Calculated properties

| compound | space group | system | functional | remark | formation energy per atom [eV per atom] |
|---|---|---|---|---|---|
| trigonal In2Al2PNSb2 | P3m1 | periodic 1/1 multilayer | MACE-MPA-0 (machine-learned potential) | - | -0.12 |
| ZrTaGe2Si2 | C2 | 1 + 1 superlattice | RPBE | doubtful: it includes the strain energy of another functional's geometry | -0.37 |
| tetragonal NbO2F | P4/mmm | - | SevenNet-l3i5 (machine-learned potential) | - | -2.62 |
| monoclinic Co2NiPdSi3Ge | Pm | periodic 2/2 multilayer | MACE-MPA-0 (machine-learned potential) | - | -0.45 |
| NbMoTiVSi4 | Pmm2 | 1 + 1 superlattice | PBE | doubtful: it includes the strain energy of another functional's geometry | -0.32 |
| Mo2SSeTe2 | P3m1 | - | LDA | doubtful: it includes the strain energy of another functional's geometry | -0.56 |
| orthorhombic Cs2LiBi | Cmcm | - | PET-MAD-S 1.6 (machine-learned potential) | - | -0.55 |
| Ta2CuAgS4 | P3m1 | 2 + 2 superlattice | vdW-DF-cx | - | -0.98 |